First-principles data

With HSE06 hybrid DFT, we obtain for Mn substituting for Mg in MgY3Zn4 (R-3m) (1 in 4) a mean density of states in a window of roughly ±0.4 eV centred on EF of 0.488 states/eV per atom, an electron spin polarization in an energy window around EF of -0.57 %, a total spin magnetic moment of the cell of 4.433 μB and a maximum local spin moment of 4.645 μB.

Calculations on a neutral sodium self-interstitial in NaBiHf2O6 (Imm2) (supercell of 30 atoms) with r2SCAN meta-GGA yield a total spin magnetic moment of the cell of 1 μB.

With rMS-RPBEl, we obtain for a neutral magnesium vacancy defect (next to 10 Mg and 2 Sn) in Mg14YSn (P-6m2) (supercell of 32 atoms) a mean density of states in a window of roughly ±0.4 eV centred on EF of 0.512 states/eV per atom.

With DFT-LDA, we obtain for PdNi5 (P-62m) a mean density of states in a window of roughly ±0.2 eV centred on EF of 1.971 states/eV per atom, an electron spin polarization in an energy window around EF of -83.39 % and a maximum local spin moment of 0.667 μB.